DFT results

the gas-phase reaction Ti(OEt)4 + H2O → Ti(OH)(OEt)3 + EtOH was studied in CCSD(T)//PBE0-D3(BJ) (remark: not checked against measurements; the saddle lies below the separated products; the barrier from the reactants' complex may be much higher), where its single-step enthalpy of the transition state relative to separated reactants at 298 K equals 7.3 kJ mol⁻¹.
the gas-phase reaction HN(CH3)2 + cyclo[OSiH2OSiH2OSiH2OSiH2] → CH3N(CH3)SiH2OSiH2OSiH2OSiH2OH (second reactant: a molecular model of a siloxane ring of four Si; surface modeled: silica) was studied in PBE0-D3(BJ)//ωB97X-D3(BJ) (remark: not checked against measurements), where its H(TS) − H(separated reactants) at 298 K on the singlet (S = 0) surface equals 77.2 kJ mol⁻¹.